Calculated properties

orthorhombic osmium(IV) chloride (OsCl4) in Cmmm was studied in r2SCAN+rVV10 shifted to the HSE06 gap, where its refractive index n_a at 589 nm equals 2.92, its refractive index n along [010] at λ = 589 nm equals 2.23 and its refractive index along the c axis at 589 nm equals 2.50.